DFT results

At the MACE-MPA-0 (machine-learned potential) level, BiRbK$_2$F$_6$ in #146 (+2% biaxial strain parallel to (11-20)) shows a volume per atom of 23.1 Å³ per atom. According to optB88-vdW, Ni$_2$PdCu in #10 has a total magnetic moment per atom of 0.33 μB/atom. At the PET-OMat-S (machine-learned potential) level, Mo$_2$Ti$_2$CN$_3$ in #44 shows a ΔE$_f$ of -0.87 eV atom⁻¹. According to PET-OMAD-S (machine-learned potential), Ir$_4$As$_4$Se$_3$S in #146 has an elastic stiffness constant C$_{44}$ of 108.8 GPa, an isotropic Poisson ratio (VRH) of 0.251, a longitudinal sound velocity v$_l$ (polycrystalline) of 5.176 km/s, an isotropic aggregate V$_S$ of 2.986 km/s and a Debye temperature (elastic) of 382.7 K. At the HSE level, NiAs-type BaO in P63/mmc (+1.2% uniaxial strain along [1-100]) shows a volume per atom of 20.5 Å³ per atom. At the r²SCAN level, Ir$_2$MoTi$_3$ in #65 (-1% biaxial strain parallel to (001)) shows a distance from Ti to its farthest first-shell neighbor of 2.698 Å and a perpendicular strain ε$_⊥$ along the (001) normal of 1.133 %. At the r²SCAN level, SrTiN2 in I-42d (remark: doubtful) shows an average electron effective mass of 1.68 mₑ. According to GGA-PBEsol, NiCuBa$_2$O$_4$ in #12 (-3% (001) biaxial strain, out-of-plane dimension fixed) has a lowest ω$_{opt}$(Γ) (< 0 if imaginary) of 54.80 cm^-1. According to r²SCAN, magnesium monoxide in #225 (uniaxial strain ε = +1% along [001]) has an E$_{strain}$ of 0.697 meV per atom and a tension-positive uniaxial stress of 2.600 GPa. According to DFT-LDA, SnFe$_5$ in #164 has a near-Fermi-level density of states (DOS, window half-width ≈ 0.2 eV) of 0.809 states/eV per atom, a spin polarisation of the electronic states near the Fermi level of -31.05 % and a largest local spin magnetic moment μ$_{spin}$ of 2.490 μ_B. According to r²SCAN, Pt2CuAl in I4/mmm has a ΔE$_f$ of -0.76 eV atom⁻¹. According to PET-MAD-S 1.6 (machine-learned potential), MgZnIn2F6 in Fm-3m has a longitudinal sound velocity v$_l$ (polycrystalline) of 4.855 km/s, an isotropic aggregate V$_S$ of 2.504 km/s and a Debye temperature (elastic) of 348.4 K.